Simulation summary

| Compound | Symmetry | Method | Average volume per atom [Å^3/atom] |
|---|---|---|---|
| GeSi₄ | I4₁/a | r2SCAN | 20.6 |
| CoReO4I | R3m | r2SCAN | 23.3 |